1. cubic BAs in F-43m, Ga on B's site: DD-RSH-CAM Ga–As nearest-neighbour bond length for charge 0 2.28 Å, gallium displacement from the lattice site in the 0 charge state 0.02 Å